DFT results

We ran SevenNet-l3i5 (machine-learned potential) on GeNa₂O₃ [Cmc2₁] and found that its formation energy is -1.80 eV per atom.
When ordered Na₂AgSb₀.₅As₀.₅ [Amm2] is calculated with r2SCAN (remark: doubtful: it includes the strain energy of another functional's geometry), the formation energy is -0.45 eV per atom.
When CaF2 [Fm-3m] is calculated with SevenNet-l3i5 (machine-learned potential), the formation energy is -3.97 eV per atom. In experiments on it, the formation enthalpy is -290.3 kcal/mol.
When Ga3Al2As2P3 [Cm] is calculated with LDA, the formation energy is -0.43 eV per atom.